Computed values

Crystal & Space group & Case & Method & Energy of cleavage [J m-2] \\
\hline
AlVSe2S2 & Pm & sheet, 2 layers & PBE+D3(BJ) & 0.47 \\